{"compound": "bare TiN(100)", "system": "reaction [C6H18NSi2]* + MoO2Cl2 → Cl* + [C6H18NSi2]MoO2Cl* at a full inhibitor layer of hexamethyldisilazane (bound by SiMe3(NHSiMe3) → Si2C6H18N* + ½ H2; 1.7 per nm²), 1.78 nm² cell, gas at 10 Pa", "method": "transition-state theory on optB88-vdW//r2SCAN+rVV10", "remark": "not checked against measurements; a lower path may exist; from a constrained structure, not a true saddle; its electronic state is in doubt; the top may be a constrained point on the way into the layer; with estimated vibrations", "Arrhenius activation energy at 400 °C, relative to the adsorbed state [eV]": 2.98, "log10 of the rate constant from the adsorbed state in s⁻¹ at 400 °C": -8.8, "lg of the reactive collision probability at the surface at 400 °C": -3.8}
{"compound": "hydroxylated m-ZrO2(-111) slab carrying 4.5 bridging OH per nm²", "system": "reaction Ru(tmm)(CO)3 → Ru(tmm)(CO)2* + CO (Ru(tmm)(CO)3 = tricarbonyl(trimethylenemethane)ruthenium) at a full inhibitor layer of acetylacetone (enol) (bound by Hacac + OH* → C5H7O2* + H2O; 3.0 per nm²), less one molecule per cell,, 1.33 nm² cell, gas at 10 Pa", "method": "transition-state theory on r2SCAN+rVV10", "remark": "not checked against measurements; a spectator ligand has slipped on or left its metal; the reference layer relaxed to a lower form; with estimated vibrations", "Arrhenius activation energy at 250 °C, relative to the adsorbed state [eV]": 1.91, "log10 of the forward prefactor in s⁻¹ at 250 °C, with the adsorbed state as the initial state": 12.9, "log10 of the rate constant from the adsorbed state in s⁻¹ at 250 °C": -5.6, "log10 of the backward rate constant (s⁻¹) at 250 °C": 9.9, "lg of the reactive collision probability at the surface at 250 °C": -18.4}
{"compound": "methyl-terminated amorphous SiO2 with residual OH (2.8 Si-CH3 and 1.4 OH per nm²), a model of SiOCH", "system": "reaction O-H* + Ru(cymene)(chd) → O-Ru(cymene)(chd·H)* (Ru(cymene)(chd) = (1,3-cyclohexadiene)(p-cymene)ruthenium) at a full inhibitor layer of bis(dimethylamino)dimethylsilane (bound by SiMe2(NMe2)2 + H* → SiC4H12N* + C2H7N; 0.7 per nm²), 1.45 nm² cell, gas at 10 Pa", "method": "transition-state theory on r2SCAN+rVV10", "remark": "not checked against measurements; from a constrained structure, not a true saddle; one patch of a glass that a learned potential made; the slab may have a lower form; with estimated vibrations", "Arrhenius activation energy at 250 °C, relative to the adsorbed state [eV]": 1.88, "log10 of the forward prefactor in s⁻¹ at 250 °C, with the adsorbed state as the initial state": 11.9, "log10 of the rate constant from the adsorbed state in s⁻¹ at 250 °C": -6.2, "log10 of the backward rate constant (s⁻¹) at 250 °C": -0.7, "log10 of the forward rate per site in s⁻¹ at 250 °C, ignoring the reverse reaction": -14.1}
{"compound": "a-Al2O3 (7.2 OH/nm²)", "system": "reaction [C2H3O2]* + Ru(tmm)(CO)3 → [C2H3O2]Ru(tmm)(CO)2* + CO (Ru(tmm)(CO)3 = tricarbonyl(trimethylenemethane)ruthenium) at a full inhibitor layer of acetic acid (bound by AcOH + OH* → C2H3O2* + H2O; 5.4 per nm²), less one molecule per cell,, 1.11 nm² cell, gas at 10 Pa", "method": "transition-state theory on rev-vdW-DF2//r2SCAN+rVV10", "remark": "not checked against measurements; an unconfirmed saddle; one patch of a glass that a learned potential made; the reference layer relaxed to a lower form; the slab has a lower form; with estimated vibrations", "Arrhenius activation energy at 250 °C, relative to the adsorbed state [eV]": 1.82, "log10 of the rate constant from the adsorbed state in s⁻¹ at 250 °C": -5.5, "log10 of the backward rate constant (s⁻¹) at 250 °C": 6.2, "lg of the reactive collision probability at the surface at 250 °C": -19.5}
{"compound": "Si(100)-(2×1):H with one H per dimer atom", "system": "reaction GeH4 → GeH3* + H* (opening one of the surface's Si-Si bonds), 1.18 nm² cell, gas at 10 Pa", "method": "transition-state theory on optB88-vdW//r2SCAN+rVV10", "remark": "r2SCAN+rVV10 missed its lab check on sticking probabilities", "Arrhenius activation energy at 250 °C, relative to the adsorbed state [eV]": 2.17, "log10 of the rate constant from the adsorbed state in s⁻¹ at 250 °C": -8.4, "log10 of the backward rate constant (s⁻¹) at 250 °C": -9.5, "lg of the reactive collision probability at the surface at 250 °C": -21.0}
{"compound": "amorphous Si3N4 surface with 4.3 NH2 nm⁻² and 4.3 NH nm⁻²", "system": "reaction [C2H3O2]* + HfCp2Cl2 → Cl* + [C2H3O2]Hf(C5H5)2Cl (HfCp2Cl2 = dichlorobis(cyclopentadienyl)hafnium) at a full inhibitor layer of acetic acid (bound by AcOH + NH2* → C2H3O2* + NH3; 4.3 per nm²), less one molecule per cell,, 1.16 nm² cell, gas at 10 Pa", "method": "transition-state theory on optB88-vdW//r2SCAN+rVV10", "remark": "not checked against measurements; its edge-sharing tetrahedra may be unusually reactive; one patch of a glass that a learned potential made; the slab has a lower form; with estimated vibrations", "Arrhenius activation energy at 250 °C, relative to the adsorbed state [eV]": 2.48, "log10 of the rate constant from the adsorbed state in s⁻¹ at 250 °C": -12.6, "log10 of the backward rate constant (s⁻¹) at 250 °C": -6.4, "Arrhenius activation energy for desorption of the gaseous product at 250 °C [eV]": 1.02, "250 °C desorption rate constant of the gaseous product, as log10(k/s⁻¹)": 10.1, "lg of the reactive collision probability at the surface at 250 °C": -19.3}
{"compound": "pristine W(110)", "system": "reaction C7H5O* + H2O → benzaldehyde + OH* at a full inhibitor layer of benzaldehyde (bound by benzaldehyde → C7H5O* + ½ H2; 2.0 per nm²), 1.48 nm² cell, gas at 10 Pa", "method": "transition-state theory on rev-vdW-DF2//r2SCAN+rVV10", "remark": "r2SCAN+rVV10 missed its lab check on layers' densities and losses; includes a rearrangement of the surface", "Arrhenius activation energy at 250 °C, relative to the adsorbed state [eV]": 0.27, "log10 of the rate constant from the adsorbed state in s⁻¹ at 250 °C": 10.3}
{"compound": "amorphous HfO2 with 6.7 OH per nm²", "system": "reaction [C4H10O3P]H* + Hf(NMe2)4 → [C4H10O3P]Hf(NMe2)3* + HNMe2 (Hf(NMe2)4 = tetrakis(dimethylamido)hafnium) at a full inhibitor layer of butylphosphonic acid (bound by BuPO3H2 + OH* → PC4H10O3* + H2O; 3.3 per nm²), 1.19 nm² cell, gas at 10 Pa", "method": "transition-state theory on ωB97M-V//r2SCAN+rVV10", "remark": "not checked against measurements; from a constrained structure, not a true saddle; one patch of a glass that a learned potential made; the top may be a constrained point on the way into the layer; with estimated vibrations", "Arrhenius activation energy at 250 °C, relative to the adsorbed state [eV]": 0.38, "log10 of the rate constant from the adsorbed state in s⁻¹ at 250 °C": 3.8, "log10 of the backward rate constant (s⁻¹) at 250 °C": 2.5, "lg of the reactive collision probability at the surface at 250 °C": -7.9}
{"compound": "pristine Ru(0001)", "system": "reaction C2H5S* + H2 → EtSH + H* at a full inhibitor layer of ethanethiol (bound by EtSH → C2H5S* + ½ H2; 6.3 per nm²), 1.57 nm² cell, gas at 10 Pa", "method": "transition-state theory on rev-vdW-DF2//r2SCAN+rVV10", "remark": "r2SCAN+rVV10 missed its lab check on layers' densities and losses; a lower path may exist", "Arrhenius activation energy at 250 °C, relative to the adsorbed state [eV]": 0.82, "log10 of the rate constant from the adsorbed state in s⁻¹ at 250 °C": 2.0, "log10 of the backward rate constant (s⁻¹) at 250 °C": 10.1, "lg of the reactive collision probability at the surface at 250 °C": -9.7}
{"compound": "pristine Mo(110)", "system": "reaction Zr(NMe2)4 → C8H23N4Zr* + H* (by C-H scission; Zr(NMe2)4 = tetrakis(dimethylamido)zirconium), 1.12 nm² cell, gas at 10 Pa", "method": "transition-state theory on rev-vdW-DF2//r2SCAN+rVV10", "remark": "this method missed its lab check on sticking probabilities; crowded by its periodic images; with estimated vibrations", "Arrhenius activation energy at 250 °C, relative to the adsorbed state [eV]": 0.30, "log10 of the rate constant from the adsorbed state in s⁻¹ at 250 °C": 10.3, "log10 of the backward rate constant (s⁻¹) at 250 °C": 1.3, "lg of the reactive collision probability at the surface at 250 °C": 0.0}
{"compound": "model native oxide of Cu: Cu2O(100), bridging OH coverage 5.6 per nm²", "system": "reaction [C4H9S]* + Ru(EtCp)2 → EtCp* + [C4H9S]Ru(EtCp) (Ru(EtCp)2 = bis(ethylcyclopentadienyl)ruthenium) at a full inhibitor layer of butanethiol (bound by BuSH + OH* → C4H9S* + H2O; 5.6 per nm²), less one molecule per cell,, 1.43 nm² cell, gas at 10 Pa", "method": "transition-state theory on rev-vdW-DF2//r2SCAN+rVV10", "remark": "not checked against measurements; a structure isn't fully relaxed; a surface atom is drawn up, over an unknown barrier; from a constrained structure, not a true saddle; with estimated vibrations", "Arrhenius activation energy at 250 °C, relative to the adsorbed state [eV]": 5.06, "log10 of the rate constant from the adsorbed state in s⁻¹ at 250 °C": -34.7, "lg of the reactive collision probability at the surface at 250 °C": -48.2}
{"compound": "pristine Cu(111)", "system": "reaction RuO4 → RuO3* + O* at a full inhibitor layer of pyrrole (bound by pyrrole → C4H4N* + ½ H2; 4.0 per nm²), 1.48 nm² cell, gas at 10 Pa", "method": "transition-state theory on optB88-vdW//r2SCAN+rVV10", "remark": "not checked against measurements; its electronic state is in doubt; the inhibitors move aside, over an unknown barrier; with estimated vibrations", "Arrhenius activation energy at 250 °C, relative to the adsorbed state [eV]": 1.22, "log10 of the rate constant from the adsorbed state in s⁻¹ at 250 °C": 1.4, "log10 of the backward rate constant (s⁻¹) at 250 °C": 7.5, "log10 of the forward rate per site in s⁻¹ at 250 °C, ignoring the reverse reaction": 1.4}
{"compound": "a-TiO2 (4.1 OH/nm²)", "system": "reaction MoO2(acac)2 → MoO2(acac)* + acac* (MoO2(acac)2 = bis(acetylacetonato)dioxomolybdenum), 1.46 nm² cell, gas at 10 Pa", "method": "transition-state theory on HSE06-D3(BJ)//r2SCAN+rVV10", "remark": "r2SCAN+rVV10 missed its lab check on sticking probabilities; a higher saddle may lie on the way; a lower, reacted state exists; an unconfirmed saddle; an upper limit; one patch of a glass that a learned potential made", "Arrhenius activation energy at 250 °C, relative to the adsorbed state [eV]": 0.69, "log10 of the rate constant from the adsorbed state in s⁻¹ at 250 °C": 5.4, "log10 of the backward rate constant (s⁻¹) at 250 °C": 3.8, "log10 of the forward rate per site in s⁻¹ at 250 °C, ignoring the reverse reaction": 4.1}